Computed values

r2SCAN on r2SCAN+rVV10 geometries gives a free-standing (010) film of 3 cation layers cut from polar orthorhombic (Pca21) HfO2 (polar axis c, bare) (remark: not checked against measurements) a polymorph energy of the bulk from which the slab was cut, measured from the monoclinic (P21/c) bulk of 61.7 meV per cation. one-shot HSE06 on r2SCAN+rVV10 orbitals and geometries predicts that a T-phase (P42/nmc) ZrO2 (001) film with 6 layers of metal ions and vacuum on both sides (hkl in the 3.6 × 3.6 × 5.2 Å cell setting, 2 HF/26 Å² adsorbed on each face) (remark: not checked against measurements) has a polymorph energy of the bulk from which the slab was cut, measured from the monoclinic (P21/c) bulk of 96.6 meV per cation. one-shot HSE06 on r2SCAN+rVV10 orbitals and geometries predicts that a free-standing (101) film of 6 cation layers cut from polar orthorhombic (Pca21) Hf0.5Zr0.5O2 (polar axis c, Hf and Zr in alternate planes, bare) (remark: not checked against measurements) has a polymorph energy of the bulk from which the slab was cut, measured from the monoclinic (P21/c) bulk of 66.1 meV per cation.